First-principles data

1. a-Ga-Zn-O (cation ratio Ga:Zn = 2:1), Ga atom (bonded to 5 O at 1.85 to 2.02 Å), pristine, quenched model 4: HSE06 on r2SCAN geometries (remark: such values missed their lab check; a learned potential made the glass) NQCC C_Q for Ga-71 8.5 MHz
2. a-In-Ga-O (cation ratio In:Ga = 2:1), Ga atom (bonded to 6 O; 3.41 Å from the defect) at an O vacancy holding one H (charge -1; as H on metal; the missing O was bonded to 2 In and 1 Ga; nearest metals Ga at 1.5 Å, In at 2.0 Å, In at 2.6 Å, In at 3.2 Å and Ga at 3.2 Å): HSE06 on r2SCAN geometries (remark: such values missed their lab check; a learned potential made the glass; it may ionize in a larger cell; metals trap two of the electrons, and in HSE06 such forms are almost never as stable as charge +1; the sign means little, as η is near 1) NQCC C_Q for Ga-71 13.2 MHz
3. amorphous In-Ga-Zn oxide (In:Ga:Zn = 3:1:1), Ga atom (bonded to 6 O at 1.92 to 2.33 Å), defect-free, quenched sample 8: HSE06 on r2SCAN geometries (remark: such values missed their lab check; a learned potential made the glass) NQCC C_Q for Ga-71 17.1 MHz
4. amorphous Ga2O3 (a-Ga2O3), Ga atom (bonded to 5 O; 3.93 Å from the defect) at interstitial H (charge -1; as H on metal; nearest metals Ga at 1.6 Å, Ga at 2.3 Å, Ga at 3.0 Å, Ga at 3.1 Å and Ga at 3.2 Å): r²SCAN (remark: such values missed their lab check; a learned potential made the glass; usually not the lowest form at this charge) NQCC C_Q for Ga-71 -24.6 MHz, EFG asymmetry parameter η 0.85
5. a-Ga-Zn-O (cation ratio Ga:Zn = 1:1), Ga atom (neighbours O at 1.84, 1.89 and 1.90 Å; H at 1.55 Å; nearest metal Ga at 2.90 Å; 1.55 Å from the defect) at an O vacancy holding one H (charge +1; as H on metal; the missing O was bonded to 3 Ga; nearest metals Ga at 1.9 Å, Ga at 2.4 Å, Ga at 2.8 Å, Zn at 2.9 Å and Zn at 3.4 Å): LAK on r2SCAN geometries (remark: such values missed their lab check; a learned potential made the glass) NQCC C_Q for Ga-71 -26.6 MHz, EFG asymmetry parameter η 0.60
6. amorphous multicomponent oxide with In, Ga and Zn cations in a mole ratio of 4:2:3, Ga atom (with a share of the trapped electrons; neighbours O at 1.84, 1.91 and 2.11 Å; nearest metal Zn at 2.46 Å; 1.49 Å from the defect) at an O vacancy with one H 2.2 Å away (charge -1; as H on metal; the missing O was bonded to 1 In, 1 Ga and 2 Zn; the metals nearest to the vacant site are Zn at 1.4 Å, Ga at 1.5 Å, Zn at 2.0 Å, In at 2.4 Å and Zn at 3.4 Å): r²SCAN (remark: such values missed their lab check; a learned potential made the glass; it may ionize in a larger cell; metals trap two of the electrons, and in HSE06 such forms are almost never as stable as charge +1) NQCC C_Q for Ga-71 33.1 MHz, EFG asymmetry parameter η 0.85
7. amorphous InGaZnO4, Ga atom (bonded to 4 O; 3.19 Å from the defect) at an O vacancy (charge +2; the missing O was bonded to 1 In, 1 Ga and 2 Zn; nearest metals Zn at 1.9 Å, Ga at 2.0 Å, Zn at 2.4 Å, In at 2.5 Å and Ga at 3.2 Å): HSE06 on r2SCAN geometries (remark: such values missed their lab check; a learned potential made the glass) NQCC C_Q for Ga-71 10.8 MHz
8. amorphous multicomponent oxide with In, Ga and Zn cations in a mole ratio of 1:3:6, Ga atom (bonded to 4 O; 2.34 Å from the defect) at two interstitial H from a split H2 (charge 0; as one H on metal and a hydroxyl; the metals nearest to either H are Zn at 1.7 Å, Zn at 1.8 Å, Ga at 2.3 Å, Zn at 2.5 Å and In at 2.7 Å): r²SCAN (remark: such values missed their lab check; a learned potential made the glass) NQCC C_Q for Ga-71 -20.3 MHz, EFG asymmetry parameter η 0.21
9. amorphous multicomponent oxide with In, Ga and Zn cations in a mole ratio of 1:1:2, Ga atom (bonded to 4 O; 2.84 Å from the defect) at an O vacancy with one H 4.3 Å away (charge -1; as H on metal; the missing O was bonded to 2 In and 2 Zn; the metals nearest to the vacant site are In at 1.7 Å, Zn at 1.9 Å, Zn at 2.0 Å, Zn at 2.6 Å and Zn at 3.3 Å): LAK on r2SCAN geometries (remark: such values missed their lab check; a learned potential made the glass; it may ionize in a larger cell; metals trap two of the electrons, and in HSE06 such forms are almost never as stable as charge +1; includes a lasting rearrangement of the glass) NQCC C_Q for Ga-71 -21.1 MHz
10. a-In-Ga-O (cation ratio In:Ga = 1:1), Ga atom (bonded to 4 O; 3.07 Å from the defect) at an O vacancy (charge +2; the missing O was bonded to 2 In and 1 Ga; nearest metals In at 1.9 Å, In at 2.3 Å, Ga at 2.6 Å, Ga at 3.1 Å and In at 3.2 Å): HSE06 on r2SCAN geometries (remark: such values missed their lab check; a learned potential made the glass) NQCC C_Q for Ga-71 -17.2 MHz
11. a-In-Ga-O (cation ratio In:Ga = 1:2), Ga atom (bonded to 4 O at 1.77 to 1.92 Å), pristine, quenched model 8: r²SCAN (remark: such values missed their lab check; a learned potential made the glass) NQCC C_Q for Ga-71 22.5 MHz, EFG asymmetry parameter η 0.71
12. a-Ga-Zn-O (cation ratio Ga:Zn = 1:2), Ga atom (bonded to 4 O at 1.81 to 1.90 Å), pristine, quenched model 7: HSE06 on r2SCAN geometries (remark: such values missed their lab check; a learned potential made the glass) NQCC C_Q for Ga-71 -18.2 MHz
13. amorphous In-Ga-Zn oxide (In:Ga:Zn = 3:2:1), Ga atom (with a share of the trapped electrons; neighbours O at 1.81, 1.88 and 1.89 Å; nearest metal Zn at 2.70 Å; 3.35 Å from the defect) at interstitial H (charge -1; as a hydroxyl; nearest metals Zn at 2.2 Å, Zn at 2.4 Å, Zn at 2.5 Å, In at 3.0 Å and In at 3.1 Å): HSE06 on r2SCAN geometries (remark: such values missed their lab check; a learned potential made the glass; the structure isn't a minimum in HSE06; it may ionize in a larger cell; metals trap two of the electrons, and in HSE06 such forms are almost never as stable as charge +1) NQCC C_Q for Ga-71 17.6 MHz, EFG asymmetry parameter η 0.25
14. a-Ga-Zn-O (cation ratio Ga:Zn = 5:1), Ga atom (bonded to 5 O; 3.88 Å from the defect) at interstitial H (charge -1; as H on metal; nearest metals Ga at 1.6 Å, Ga at 1.6 Å, Ga at 2.9 Å, Ga at 3.0 Å and Ga at 3.3 Å): HSE06 on r2SCAN geometries (remark: such values missed their lab check; a learned potential made the glass; usually not the lowest form at this charge) NQCC C_Q for Ga-71 -15.9 MHz
15. a-In-Ga-O (cation ratio In:Ga = 1:5), Ga atom (bonded to 5 O; 3.46 Å from the defect) at an O vacancy holding one H (charge +1; as H on metal; the missing O was bonded to 1 In and 2 Ga; nearest metals Ga at 1.7 Å, Ga at 1.8 Å, In at 2.6 Å, Ga at 3.3 Å and In at 3.7 Å): r²SCAN (remark: such values missed their lab check; a learned potential made the glass) NQCC C_Q for Ga-71 -17.1 MHz, EFG asymmetry parameter η 0.32
16. amorphous multicomponent oxide with In, Ga and Zn cations in a mole ratio of 1:4:1, Ga atom (bonded to 4 O; 2.33 Å from the defect) at interstitial H (charge -1; as a hydroxyl; nearest metals Ga at 2.3 Å, Zn at 2.6 Å, Ga at 2.6 Å, In at 2.8 Å and Zn at 2.9 Å): LAK on r2SCAN geometries (remark: such values missed their lab check; a learned potential made the glass; metals trap two of the electrons, and in HSE06 such forms are almost never as stable as charge +1; includes a lasting rearrangement of the glass) NQCC C_Q for Ga-71 27.0 MHz
17. amorphous multicomponent oxide with In, Ga and Zn cations in a mole ratio of 2:3:1, Ga atom (bonded to 4 O; 3.69 Å from the defect) at an O vacancy holding one H (charge +1; as H on metal; the missing O was bonded to 2 Ga and 1 Zn; nearest metals Ga at 1.7 Å, Ga at 1.7 Å, Zn at 2.6 Å, Ga at 3.5 Å and Zn at 3.5 Å): HSE06 on r2SCAN geometries (remark: such values missed their lab check; a learned potential made the glass; includes a lasting rearrangement of the glass) NQCC C_Q for Ga-71 11.0 MHz
18. amorphous multicomponent oxide with In, Ga and Zn cations in a mole ratio of 3:1:2, Ga atom (with a share of the trapped electrons; neighbours O at 1.87, 1.88 and 1.91 Å; nearest metal In at 2.73 Å; 2.6 Å from the defect) at interstitial H (charge -1; as a hydroxyl; nearest metals Ga at 2.6 Å, In at 2.7 Å, In at 2.7 Å, Zn at 2.8 Å and Zn at 2.8 Å): r²SCAN (remark: such values missed their lab check; a learned potential made the glass; metals trap two of the electrons, and in HSE06 such forms are almost never as stable as charge +1; includes a lasting rearrangement of the glass) NQCC C_Q for Ga-71 16.8 MHz, EFG asymmetry parameter η 0.28
19. amorphous In-Ga-Zn oxide (In:Ga:Zn = 1:3:2), Ga atom (bonded to 4 O; 3.12 Å from the defect) at interstitial H (charge -1; as H on metal; nearest metals In at 1.9 Å, Ga at 1.9 Å, Zn at 2.0 Å, Ga at 3.1 Å and Ga at 3.3 Å): LAK on r2SCAN geometries (remark: such values missed their lab check; a learned potential made the glass; usually not the lowest form at this charge) NQCC C_Q for Ga-71 15.4 MHz
20. amorphous multicomponent oxide with In, Ga and Zn cations in a mole ratio of 5:1:3, Ga atom (bonded to 4 O; to 5 O without the defect; 3.56 Å from the defect) at an O vacancy holding one H (charge -1; as H on metal; the missing O was bonded to 2 In and 2 Zn; nearest metals In at 1.6 Å, In at 2.0 Å, Zn at 2.1 Å, Zn at 3.2 Å and Zn at 3.5 Å): HSE06 on r2SCAN geometries (remark: such values missed their lab check; a learned potential made the glass; metals trap two of the electrons, and in HSE06 such forms are almost never as stable as charge +1) NQCC C_Q for Ga-71 11.5 MHz
21. a-In-Ga-O (cation ratio In:Ga = 3:1), Ga atom (bonded to 4 O and 1 H; to 4 O without the defect; 2.09 Å from the defect) at interstitial H (charge -1; as H on metal; nearest metals In at 1.8 Å, Ga at 2.1 Å, In at 2.7 Å, In at 2.9 Å and In at 3.3 Å): HSE06 on r2SCAN geometries (remark: such values missed their lab check; a learned potential made the glass; usually not the lowest form at this charge) NQCC C_Q for Ga-71 16.7 MHz
22. amorphous multicomponent oxide with In, Ga and Zn cations in a mole ratio of 2:1:3, Ga atom (bonded to 4 O; 3.00 Å from the defect) at interstitial H (charge -1; as a hydroxyl; nearest metals Zn at 2.3 Å, Zn at 2.4 Å, Ga at 2.7 Å, Zn at 2.9 Å and Ga at 3.0 Å): r²SCAN (remark: such values missed their lab check; a learned potential made the glass; it may ionize in a larger cell; metals trap two of the electrons, and in HSE06 such forms are almost never as stable as charge +1) NQCC C_Q for Ga-71 13.4 MHz, EFG asymmetry parameter η 0.23
23. amorphous multicomponent oxide with In, Ga and Zn cations in a mole ratio of 2:1:2, Ga atom (bonded to 4 O; 3.54 Å from the defect) at an O vacancy (charge +2; the missing O was bonded to 2 In and 1 Zn; nearest metals In at 2.2 Å, In at 2.3 Å, Zn at 2.5 Å, Zn at 2.9 Å and Ga at 3.5 Å): LAK on r2SCAN geometries (remark: such values missed their lab check; a learned potential made the glass) NQCC C_Q for Ga-71 24.4 MHz
24. amorphous In-Ga-Zn oxide (In:Ga:Zn = 5:1:6), Ga atom (bonded to 4 O; 3.80 Å from the defect) at an O vacancy holding two H (charge +2; as one H on metal and a hydroxyl; the missing O was bonded to 4 Zn; nearest metals Zn at 1.9 Å, Zn at 1.9 Å, Zn at 2.0 Å, Zn at 2.0 Å and Ga at 3.6 Å): HSE06 on r2SCAN geometries (remark: such values missed their lab check; a learned potential made the glass) NQCC C_Q for Ga-71 -10.6 MHz
25. amorphous In-Ga-Zn oxide (In:Ga:Zn = 2:1:1), Ga atom (bonded to 5 O and 1 H; to 5 O without the defect; 1.89 Å from the defect) at interstitial H (charge -1; as H on metal; nearest metals In at 1.8 Å, Ga at 1.9 Å, Ga at 2.7 Å, Ga at 3.2 Å and In at 3.2 Å): r²SCAN (remark: such values missed their lab check; a learned potential made the glass; the structure isn't a minimum in HSE06; usually not the lowest form at this charge; includes a lasting rearrangement of the glass) NQCC C_Q for Ga-71 6.7 MHz, EFG asymmetry parameter η 0.50